When Er2Mn2Ge3 [#63] is calculated with DFT-PBE, the volume is 18.2 Å³/atom.
We ran PET-OMat-S (machine-learned potential) on KCo2Hg9 [#191] (-1% [1-100] uniaxial strain) and found that its volume is 25.0 Å³/atom.